Calculated properties

bare Si(111), with adatoms and rest atoms (2×2), surface Si atom (bonded to 3 Si, and to N of the adsorbate; 1.1 Å below the adsorbate-free surface's top heavy atom) beside intact adsorbed pyridine, coverage 0.65 per nm² / HSE06 ΔSCF on r²SCAN+rVV10 geometries (remark: the real surface's full reconstruction is left out) / core-level Si 2p3/2 binding energy (from the vacuum level of the adsorbate-free surface, calibrated to one measured line) 104.86 eV / core-level Si 2p3/2 binding-energy shift (relative to the substrate's own line) 0.76 eV